Computed values

wurtzite AlN (No. 186), interstitial N (N(i)), charge +2, spin 1/2, about C1 symmetry, nucleus: N with 4 Al at 1.82 to 1.91 Å, 2.84 Å from the atom with the most spin / DD-PBE0 on HSE06 geometries (remark: the sign means little, as η is near 1) / quadrupolar coupling constant CQ for nitrogen-14 0.35 MHz
sinoite (Si2N2O), C–C defect pair (CN–CN), charge +1, spin 1/2, about C1 symmetry, nucleus: N with 3 Si at 1.70 to 1.73 Å, 2.91 Å from the atom with the most spin / r2SCAN on HSE06 geometries (remark: this charge is never the stable one) / quadrupolar coupling constant CQ for nitrogen-14 -1.85 MHz / N↑ − N↓ in the atom's Voronoi cell 0.026 electrons
beta-Si3N4, Y dopant on a Si site (YSi), charge +1, spin 1, about Cs symmetry, nucleus: N with 2 Si at 1.78 Å, with the most spin / r2SCAN on HSE06 geometries / quadrupolar coupling constant CQ for nitrogen-14 -2.94 MHz / N↑ − N↓ in the atom's Voronoi cell 1.381 electrons
wurtzite GaN (P63mc), interstitial Ti, charge +1, spin 3/2, about C3v symmetry, nucleus: N with 4 Ga at 1.96 to 2.03 Å and 1 Ti at 2.38 Å, 2.38 Å from the atom with the most spin, mean of 3 alike / r2SCAN on HSE06 geometries (remark: the ground state is unsure) / quadrupolar coupling constant CQ for nitrogen-14 0.57 MHz / N↑ − N↓ in the atom's Voronoi cell 0.050 electrons
BN (No. 216), interstitial B (B(i)), charge +2, spin 1/2, about C3v symmetry, nucleus: N with 4 B at 1.54 to 1.58 Å, 3.54 Å from the atom with the most spin, mean of 3 alike / r2SCAN on HSE06 geometries (remark: this charge is never the stable one) / quadrupolar coupling constant CQ for nitrogen-14 0.20 MHz / N↑ − N↓ in the atom's Voronoi cell 0.004 electrons